crystal; system; functional; remark; isotropic ⁷⁵As hyperfine coupling a [MHz]; axial ⁷⁵As hyperfine coupling b (A∥ = a + 2b) [MHz]
zinc-blende GaAs; pair made of substitutional nitrogen on the arsenic site and a gallium vacancy defect (N_As–Vac_Ga), charge -2, spin 1/2, about C1 symmetry, nucleus: As with 3 Ga at 2.43 to 2.47 Å, 3.52 Å from the atom with the most spin; DD-PBE0 on HSE06 geometries; the isotropic part lacks core polarization; 318; 67.4